tetragonal Sr₂Ca₂Bi₂S (space group I4/mmm), uniaxial ε_[001] = -4.5%, ε⊥ = 0 | TASK | calculated direct gap Eg,dir: 1.754 eV
monoclinic CsHSe (space group P2₁/m) | LDA | calculated energy gap: 2.49 eV
Ca2SeH2 (space group I4/mmm), on the lattice of Sr2SeH2 | r²SCAN | mean nearest-neighbor separation: 2.603 Å | average distance from the Ca site to its 4 nearest neighbors: 2.415 Å
HgSnF6 (space group R-3) | PET-MAD-S 1.6 (machine-learned potential) | lowest zone-centre optic mode frequency (negative when imaginary): 85.14 cm^-1
monoclinic LaY₄Ta₂O₁₂ (space group Cm) | r2SCAN+D3(BJ)-ATM (remark: doubtful: a missing or small moment may come from starting with too little spin, or none) | density of states within about 0.4 eV of the Fermi energy: 0.078 states/eV per atom
monoclinic NaAgGe₂H₆ (space group Pm) | LDA | formation energy per atom: -0.01 eV/atom
Ge3S3Se2Te (space group P3m1) | r²SCAN | density of states within about 0.2 eV of the Fermi energy: 0.291 states/eV per atom
tetragonal BeZnS₂ (space group P4̄m2), ε_biax = +3% in the (001) plane | r²SCAN | strain energy per atom: 11.18 meV/atom | average in-plane normal stress (+ tensile, − compressive): 3.486 GPa